Calculated properties

1. ordered Hg0.5Zn0.5S0.5Se0.5 in R3m, (0001) in-plane biaxial strain of +3%, no out-of-plane cell relaxation: LDA (remark: without LO-TO splitting) maximum zone-center phonon frequency (no LO-TO splitting) 260 cm-1
2. ZrIn2Ga in I4/mmm: PET-OMat-S (machine-learned potential) VRH shear modulus G 56.79 GPa, Hill-averaged Young's modulus 139.4 GPa, elastic tensor component C11 147.2 GPa, elastic tensor component C12 79.72 GPa, elastic tensor component C13 37.44 GPa, elastic tensor component C33 164.1 GPa
3. tantalum diselenide in Fmm2, (010) in-plane biaxial strain of +2%: r2SCAN+D3(BJ) a-axis lattice constant 3.526 Å, b-axis length 12.97 Å, c lattice constant 6.074 Å, density 8.105 g/cm³, mean nearest-neighbour distance 2.606 Å, d_min(Se–first shell) 2.606 Å [observed: unstrained TaSe2 (α): density = 8.6 g/cm³]
4. Sn2SSe3 in Cm: HSE06+D3(BJ) calculated direct gap Eg,dir 2.605 eV
5. CaZn2O3 in Immm: rigid-ion Morse (force field) lowest zone-centre optic mode frequency (negative when imaginary) -52.26 cm-1
6. NaGaTe2 in P-4m2, +0.5% biaxial strain in the (001) plane: PBEsol volume 33.9 Å³/atom
7. Ta11W in Cmmm, (001) in-plane biaxial strain of +4.5%: r²SCAN density of states N(E) averaged over approximately EF ± 0.4 eV 1.207 states/eV per atom, strain energy per atom 48.55 meV/atom, avg. in-plane stress (+ = tension) 7.697 GPa
8. Ca2MgNi4Al3 in P-4m2: HSE06 (remark: doubtful: the run may have ended in a false, metastable or unconverged electronic or spin state) density of states N(E) averaged over approximately EF ± 0.2 eV 0.379 states/eV per atom
9. La2RhPdB2N2 in C222: HSE06 calculated energy gap 0.00 eV
10. As2Ge3S3Te3 in R3m: r2SCAN+rVV10 density of states N(E) averaged over approximately EF ± 0.4 eV 0.191 states/eV per atom
11. CdSiF6 in R-3: MS2 volume 12.6 Å³/atom
12. ordered Cd0.75Zn0.25Se0.75Te0.25 in Pm: GW (G₀W₀@PBEsol) calculated direct gap Eg,dir 1.299 eV
13. C7H6N4Se in P-1: vdW-DF-C09 (remark: doubtful: it includes the strain energy of another functional's geometry) ΔHf 0.16 eV atom⁻¹
14. Na2CaBr4 in I4/mmm: LAK conduction-band effective mass 0.42 m_0
15. NiMo5Ir2 in P-4m2: MS1 (remark: doubtful: it includes the strain energy of another functional's geometry) ΔHf -0.05 eV atom⁻¹
16. IrSnTe in P2_1/c: mTASK E_onset (α = 10 μm⁻¹) 1.440 eV, R at 589 nm 44.14 %, n at 589 nm 4.463, extinction coefficient k at 589 nm 1.454, n at 193 nm 1.643, extinction coefficient k at 193 nm 2.529
17. Hg2MgZn3S6 in Pm: HSE06 calculated energy gap 1.87 eV
18. Ga5N4P in I-4m2: MACE-MPA-0 (machine-learned potential) VRH shear modulus G 60.22 GPa, Hill-averaged Young's modulus 153.0 GPa, elastic tensor component C11 202.4 GPa, elastic tensor component C12 32.65 GPa, elastic tensor component C13 88.16 GPa, elastic tensor component C33 183.2 GPa
19. Ag2MnWO6 in R3: LAK conduction-band effective mass 2.98 m_0
20. CsTiSe2 in C2/c: B3LYP maximum atom-resolved spin moment 0.887 Bohr magnetons
21. cesium hexafluoromanganate(IV) in P-3m1, (0001) in-plane biaxial strain of -2%: LDA magnetic moment 0.33 μB per atom
22. ordered Mg0.25Hg0.75S0.25Se0.75 in P3m1: SG4 volume 27.4 Å³/atom
23. Ni7Mg in Fm-3m, +0.5% biaxial strain in the (001) plane: WC density of states N(E) averaged over approximately EF ± 0.2 eV 1.236 states/eV per atom, spin polarization P close to the Fermi level -65.38 %, maximum atom-resolved spin moment 0.513 Bohr magnetons
24. TaAsSe in P4/nmm: MACE-MPA-0 (machine-learned potential) ΔHf -0.32 eV atom⁻¹